formula	space group	system	functional	work function [eV]
Zr6Re2Os	Cmcm	(001) surface	r²SCAN	4.07